Q: What does PBEsol give for Sr2NiGe (R3m)?
A: The lowest optical-branch frequency at the BZ center (negative for an imaginary mode) is 76.55 cm-1, the phonon contribution to the basal-plane electrical resistivity at room temperature is 37.13 μΩ·cm, the ρ_ph(300 K) along c is 329.4 μΩ·cm, the EPC constant λ is 0.391 and the electronic mean free path ℓ at room temperature is 7.732 nm.